First-principles data

MgRuSe4 (Pna21) by r²SCAN -> magnetic moment per atom 0.00 μB/atom